{"compound": "OSG (SiCOH) with two methyl groups per three Si atoms (modeled as Si27C18O45H54)", "system": "reaction Si-O + H2O → Si-OH + H-O of one molecule with one Si-O bond, at one 1.62 Å bond picked as typical, with the attacked Si bonded to 3 O and 1 C, and the leaving O to 2 Si at an angle of 150° to the bond, in the product", "method": "r2SCAN+rVV10", "remark": "the glass is a bond-switching model", "r(Si_attacked–O_leaving) [Å]": 3.27, "distance of the molecule's oxygen atom from the attacked silicon atom [Å]": 1.62, "r(O_mol···H_transferred) [Å]": 3.06, "leaving O–transferred H separation [Å]": 0.98}
{"compound": "vitreous Si2N2O", "system": "reaction Si-O + NH3 → Si-NH2 + H-O of one molecule with one Si-O bond, at one 1.61 Å bond picked as typical, with the attacked Si bonded to 1 O and 3 N, and the leaving O to 2 Si at an angle of 163° to the bond, with the molecule beside it, before it reacts", "method": "r2SCAN+rVV10", "remark": "a learned potential made the glass; other bonds change too", "r(Si_attacked–O_leaving) [Å]": 1.63, "distance of the molecule's nitrogen atom from the attacked silicon atom [Å]": 3.61, "r(N_mol···H_transferred) [Å]": 1.03, "leaving O–transferred H separation [Å]": 3.65}
{"compound": "amorphous Si4O5N2", "system": "reaction Si-O + H2O → Si-OH + H-O of one molecule with one Si-O bond, at one 1.61 Å bond picked as typical, with the attacked Si bonded to 3 O and 1 N, and the leaving O to 2 Si at an angle of 149° to the bond, in the product", "method": "r2SCAN+rVV10", "remark": "a learned potential made the glass; other bonds change too", "r(Si_attacked–O_leaving) [Å]": 2.75, "distance of the molecule's oxygen atom from the attacked silicon atom [Å]": 1.68, "r(O_mol···H_transferred) [Å]": 3.18, "leaving O–transferred H separation [Å]": 0.96}
{"compound": "amorphous SiO2 of low density", "system": "reaction Si-O + HF → Si-F + H-O of one molecule with one Si-O bond, at one 1.63 Å bond picked for a low product, with the attacked Si bonded to 4 O, and the leaving O to 2 Si at an angle of 160° to the bond, with the molecule beside it, before it reacts", "method": "r2SCAN+rVV10", "remark": "the glass is a bond-switching model", "r(Si_attacked–O_leaving) [Å]": 1.63, "distance of the molecule's fluorine atom from the attacked silicon atom [Å]": 2.88, "r(F_mol···H_transferred) [Å]": 0.95, "leaving O–transferred H separation [Å]": 3.27}
{"compound": "phosphosilicate glass (PSG) with P:Si = 1:8 (Si32P4O74 model)", "system": "reaction Si-O + HF → Si-F + H-O of one molecule with one Si-O bond, at one 1.62 Å bond picked as typical, with the attacked Si bonded to 4 O, and the leaving O to 2 Si at an angle of 148° to the bond, with the molecule beside it, before it reacts", "method": "r2SCAN+rVV10", "remark": "the glass is a bond-switching model", "r(Si_attacked–O_leaving) [Å]": 1.63, "distance of the molecule's fluorine atom from the attacked silicon atom [Å]": 2.68, "r(F_mol···H_transferred) [Å]": 0.96, "leaving O–transferred H separation [Å]": 3.24}
{"compound": "amorphous silicon oxycarbide with 9% C and no H (modelled as Si42C10O64)", "system": "reaction Si-O + H2 → Si-H + H-O of one molecule with one Si-O bond, at one 1.61 Å bond picked as typical, with the attacked Si bonded to 4 O, and the leaving O to 2 Si at an angle of 129° to the bond, with the molecule beside it, before it reacts", "method": "r2SCAN+rVV10", "remark": "the glass is a bond-switching model", "r(Si_attacked–O_leaving) [Å]": 1.61, "distance from the molecule-derived attacking H to the attacked Si site [Å]": 4.07, "H···H distance (attacking atom of the molecule to transferred atom) [Å]": 0.74, "leaving O–transferred H separation [Å]": 3.53}